| compound | space group | system | theory | remark | result |
|---|---|---|---|---|---|
| CH3OH* → CH3* + OH* on CO-precovered Rh(211) (9.4 CO/nm²) | - | 1.07 nm² cell | harmonic transition-state theory on RPBE//rev-vdW-DF2 | - | log10 of the unblocked reaction probability per gas-surface encounter at 300 °C (no blocking by the layer) -28.4 |
| amorphous In-Ga-Zn-O (In:Ga:Zn = 1:3:6) | - | O atom (bonded to 1 In, 2 Ga and 1 Zn at 1.90 to 2.24 Å), defect-free, quenched sample 5 | HSE06 on r2SCAN geometries | such values missed their lab check; a learned potential made the glass | ¹⁷O quadrupolar coupling constant C_Q 2.08 MHz |
| indium zinc oxide (amorphous, 1 In per 2 Zn) | - | In atom (bonded to 6 O at 2.13 to 2.42 Å), defect-free, quenched sample 7 | HSE06 on r2SCAN geometries | such values missed their lab check, which had only other elements; a learned potential made the glass; the sign means little, as η is near 1 | C_Q (e²qQ/h) of ¹¹⁵In -186 MHz |
| 4H-SiC | - | vanadium replacing Si complexed with Cl replacing C, on the quasi-cubic site of C and the quasi-cubic site of Si, net spin 2 μB at charge +2 and 3 μB at charge +1 | DD-r2SCAN | the spin is unsure; such barriers missed their lab check, and real ones can be far lower | Marcus barrier height for hole trapping at the defect with charge +1 1.36 eV |
| rutile TiO2 | P42/mnm | Rh on Ti's site, charge -1, atom: O with 2 Ti at 1.92 Å and 1 Rh at 2.00 Å, 2.0 Å from the defect | r2SCAN ΔSCF | such values missed their lab check | O 1s binding energy shift with respect to the pristine bulk 0.20 eV; initial-state component of the oxygen 1s XPS chemical shift, referenced to the defect-free host 0.29 eV; core-hole screening component of the oxygen 1s XPS chemical shift vs. the defect-free crystal -0.09 eV |
| Ge4Se3S | P-1 | Y on Ge's site, an ordered alloy, on the 2i site with 1 S + 2 Se neighbours at a mean 2.53 Å | HSE | - | d_min(Y–S), q = +1 2.74 Å; off-center displacement of Y (charge state +1) 0.46 Å |
| H interstitial close to the Si(111)/SiO2 interface | - | 5.2 Å into the amorphous SiO2 from interface 1, bonded to 1 H at charge +1, bonded to 1 H at charge -1, Fermi level at the VBM of Si, against H2 molecules | HSE | one site in one model; its rebonding leaves an atom further out short of a bond; the defect moves or rebonds away from this site; not checked against measurements | formation energy of the +1 charge state 0.25 eV; formation energy of the 0 charge state 0.50 eV; formation energy of the -1 charge state 1.46 eV |
| the aqueous cleavage of the Si-O bond of Si(OH)3-OSO2OH (a cluster model of SiO2 in sulfuric acid) by H2PO4⁻ | - | 3 further explicit waters, etchant at 1 mol/L, associative path | ωB97M-V/C-PCM//B3LYP-D4 | this method missed its lab check; the change with temperature is unreliable | log10(k_Eyring/s⁻¹) per bond at 80 °C with 1 mol/L etchant 7.7; log10(k_Eyring/s⁻¹) per bond at 160 °C with 1 mol/L etchant 8.3 |
| chlorine-doped GeO2 in the rutile (P42/mnm) structure (Cl on 2.08% of O sites, 1.5×10²¹ Cl atoms per cm³) | - | periodic array of neutral dopants, at the undoped r2SCAN lattice | r²SCAN | not checked against measurements | (EF − E_CBM)_SOC − (EF − E_CBM)_noSOC for the rigid-band pristine host with the same number of electrons 0.000 eV |
| a-SiC:H with 42 at.% H (modeled as Si40C44H60) | - | reaction Si-Si + HBr → Si-Br + H-Si of one molecule with one Si-Si bond, at one 2.39 Å bond picked as typical, with the attacked Si bonded to 1 H, 2 C and 1 Si, and the leaving Si to 2 C and 2 Si at angles of 95°, 115° and 130° to the bond | PBE0-D3(BJ) on r2SCAN+rVV10 geometries | the glass is a bond-switching model; the highest of 2 saddles | computed band gap Eg at Γ for the transition structure 3.79 eV |
| reaction CoCp(CO)2* → CoCp(CO)* + CO* on Si-terminated CoSi2(111) precovered with 8.1 H per nm² | - | 1.49 nm² cell | harmonic transition-state theory on RPBE//rev-vdW-DF2 | the layer has a lower arrangement that the search missed; may be too fast, as any rise to the separated fragments isn't counted | log10 of the unblocked reaction probability per gas-surface encounter at 300 °C (no blocking by the layer) -14.6 |
| substitutional Mn on Ni sites at the (111) twin boundary of MnP-type NiSi | - | substituting for Ni 2.5 Å from the boundary plane, one solute atom per 1.14 nm² | r²SCAN | not checked against measurements | segregation energy relative to a substitutional site in bulk NiSi (negative = favorable segregation) -0.02 eV |
| (2×2)-O_fcc/Ir(111) at θ_O = 0.25 | - | surface Ir atom (bonded to 9 Ir, and to Ir of the adsorbate; 1.2 Å below the adsorbate-free surface's top heavy atom; one of 3 alike) beside intact adsorbed (1,3-cyclohexadiene)(methylcyclopentadienyl)iridium, coverage 0.98 per nm² | r2SCAN on r2SCAN+rVV10 geometries | partly dissociated, with a bond stretched by over 18%; a bond of the surface opens | initial-state Bader charge of Ir (no core hole) -0.07 e; Q_Bader of Ir (final state, incl. core-hole charge) -0.23 e; initial-state Ir 4f7/2 CLS range over like atoms (max − min) 0.18 eV |
| indium gallium oxide (amorphous, 1 In per 2 Ga) | - | O atom (bonded to 2 In and 2 Ga at 1.90 to 2.29 Å), defect-free, quenched sample 3 | HSE06 on r2SCAN geometries | such values missed their lab check; a learned potential made the glass; the sign means little, as η is near 1 | ¹⁷O quadrupolar coupling constant C_Q -2.90 MHz |
| Ge | Fd-3m | gallium replacing germanium at the Shockley partial of 90° character, Burgers vector 1/6⟨112⟩, line along ⟨110⟩, glide plane (111), core structure: glide set, with the single-period reconstruction, one defect per 16.1 Å of line | HSE06 on r2SCAN geometries | not checked against measurements; an electronic state is unsure | equilibrium charge state q at the dislocation core for EF = E_VBM + Eg/2 -1 e; lowest-formation-energy charge state in the bulk crystal, EF at midgap -1 e |
| otherwise clean InP(111)A-2×2 | - | reaction C2H5* + H* → C2H6(g) (recombinative desorption) at two bonded surface atoms (In-C2H5 and P-H), 1.80 nm² cell | RPBE//r2SCAN+rVV10 | not checked against measurements | reaction energy ΔEr to the isolated products -0.76 eV; pre-desorption reaction energy (to adsorbed products) -0.61 eV; desorption energy of the gaseous product -0.15 eV |
| amorphous In-Ga-Zn-O (In:Ga:Zn = 2:3:1) | - | O atom (bonded to 1 In and 2 Zn; 3.17 Å from the defect) at an O vacancy (charge 0; the missing O was bonded to 2 In and 2 Ga; nearest metals Ga at 1.7 Å, In at 1.9 Å, Ga at 2.6 Å, In at 2.7 Å and Ga at 3.6 Å) | HSE06 on r2SCAN geometries | such values missed their lab check; a learned potential made the glass | ¹⁷O quadrupolar coupling constant C_Q -5.48 MHz |
| GaAs(111)B-2×2 free of foreign adsorbates | - | reaction SiH4(g) → SiH3* + H* (dissociative adsorption) at two atoms of one trimer (bare As and bare As), 1.66 nm² cell | ωB97M-V//r2SCAN+rVV10 | r2SCAN+rVV10 missed its lab check on barriers; a lower path may exist; other bonds change too | activation energy for the back reaction 0.87 eV |
| C vacancy near the nitrided SiO2/4H-SiC interfaces on both polar faces | - | 3.2 Å into the 4H-SiC from interface 2, the C face, (000-1), of 4H-SiC against nitrided SiO2, at a site bonded to 4 Si | r²SCAN | one site in one model; shallow levels aren't counted; includes a wider rearrangement of the stack; the carrier is trapped on other atoms nearby; involves a charge that breaks a bond of the interface's own | favoured charge state with the Fermi energy at the 4H-SiC VBM 2 e; lowest-formation-energy charge state at the 4H-SiC conduction band minimum -1 e |
| monoclinic HfO2 | P2_1/c | Si_{Hf}-Nb_{Hf} associate, charge 0, C1 symmetry | HSE06 at r2SCAN's lattice | - | interatomic distance d_Si–O from the defect Si, averaged over 3 adjacent O atoms 1.661 Å |
| bilayer of GaSe-type In2SSe (S-In-In-Se from the bottom) midway between AbbA BccB and AbbA CaaC stacking | - | sites lettered from the bottom, anions in capitals | rev-vdW-DF2 | not checked against measurements | electrostatic potential of the top vacuum region relative to the bottom one 411.5 mV |
| (0001)-oriented α-Al2O3 with a hydroxylated surface (15.3 bridging OH sites/nm²) | - | band of the antisymmetric Ru-C stretch of C bonded to O and Ru (mixed with the skeletal bend at Ru bonded to six C and O; one mode per cell) at the reacting site after the step Ru(chd)(CO)3 → Ru(chd)(CO)2* + CO (chd = 1,3-cyclohexadiene), 1.4 nm² cell | GGA-PBEsol | such values missed their lab check in r2SCAN+rVV10; the product may have lower forms | ω_harm 495 cm⁻¹ |
| H_i in a-In-W-O (In:W = 5:1) | - | mean over samples | HSE | a learned potential made the glass; not checked against measurements; the RPA puts such levels lower in energy; single trapped electrons weren't searched, and may be lower in hybrids | charge transition level ε(+1/-1) below the CBM using the lowest-energy site of each charge state (-1 state restricted to the hydride) -0.68 eV; energy of the conduction band minimum relative to the (+1/-1) transition level, between each charge state's most favourable site -0.25 eV |
| Ru | P63/mmc | W-O pair (W on Ru's site and interstitial O), 96-site supercell | PBEsol on rescaled r2SCAN geometries | not checked against measurements; the interaction reaches far, so further shells and periodic images may matter; only an order of magnitude, with no vibrational entropy | log₁₀ Keq for the pairing reaction X + Y ⇌ XY at 100 °C (dilute limit, concentrations normalized per host atom) 5.3; log₁₀ Keq for the pairing reaction X + Y ⇌ XY at 400 °C (dilute limit, concentrations normalized per host atom) 3.2 |
| second intermediate in the aqueous cleavage of the Si-O bond of Si(OH)3-OHf(OH)3 (a cluster model of a silicate of Hf) by H3PO4 | - | 3 further explicit waters, etchant at 1 mol/L, associative path; at this point: adduct | ωB97M-V/SMD//B3LYP-D4 | - | Wiberg bond order (WBO) of the silicon–oxygen bond to the leaving group 0.63; IAO net charge q(Si) of the central atom 1.89 e; IAO charge q(O) of the leaving atom -0.85 e |
| gallium zinc oxide (amorphous, 2 Ga per 1 Zn) | - | O atom (neighbours Ga at 1.84 Å (which has 4 O), Ga at 1.88 Å (4 O), Ga at 1.92 Å (5 O); 1.85 Å from the defect) at an O vacancy (charge +2; the missing O was bonded to 2 Ga and 1 Zn; nearest metals Ga at 1.9 Å, Ga at 2.2 Å, Zn at 2.5 Å, Ga at 3.4 Å and Ga at 3.5 Å), 1 eV broadening, energy scale calibrated to ZnO's measured peak | LAK with a full core hole on r2SCAN geometries | not checked against measurements; a learned potential made the glass | O K-edge absorption cross section at the 1st of 2 peaks 1.45 Mb; O K-edge absorption cross section at the 2nd of 2 peaks 0.46 Mb |
| MgO | Fm-3m | F on O's site next to interstitial H, charge +1, spin 1/2, about C3v symmetry, nucleus: Mg with 1 H at 1.90 Å and 5 O at 1.99 to 2.16 Å, 1.9 Å from the atom with the most spin, mean of 3 alike | PBEsol on HSE06 geometries | this charge is never the stable one | ²⁵Mg nuclear quadrupole coupling constant 4.03 MHz; Voronoi spin population of the atom 0.008 electrons |
| Zr-site Nb in amorphous Cu50Zr50 | - | mean over sites | RPBE on r2SCAN geometries | the same calculation in r2SCAN missed its lab check; a learned potential made the glass; only 1 site gave a value; sites were chosen for an easy hop of the host's atom | activation energy of the vacancy hop relative to that of Zr itself (difference in barriers minus vacancy binding) 0.54 eV |
| adsorbed W(CH3)6 on tetragonal WSi2(112) (Si termination, 18.5 W/nm² preadsorbed) | - | 1.24 nm² cell | RPBE//rev-vdW-DF2 | the same calculation in rev-vdW-DF2 missed its lab check on clean surfaces; an adsorbed state may be short-lived; it may split as it lands; the layer is metastable; it binds differently on the clean surface | adsorption energy relative to that on the clean surface (positive = destabilized) -2.53 eV |
| HF2⁻-induced splitting of GeH2F-SiH3 (SiGe model cluster) at its Ge–Si bond under aqueous conditions | - | 3 further explicit waters, etchant at 1 mol/L, an alternative to the lowest path found, direct path with no adduct | ωB97M-V/SMD//B3LYP-D4 | this method missed its lab check; ωB97M-V's barriers for Ge and SiGe are far above those from measured etch rates | ΔG‡ at 25 °C (maximum rise in G from the reactants or any prior minimum) 151.5 kJ/mol |
| wurtzite GaN | P6_3mc | Mn_{Ga}-Li_{Ga} associate, charge +1, spin 1/2, about Cs symmetry | HSE | the ground state is unsure; may not be the lowest state of this charge; may be spin-contaminated | total gallium spin population 0.11 electrons; total lithium spin population -0.02 electrons; total manganese spin population 2.18 electrons; total nitrogen spin population -1.27 electrons |
| single Hf adatom at a close-packed step on the Mo(110) surface | - | - | RPBE | - | energy change on moving from the terrace to the foot of the step -0.930 eV |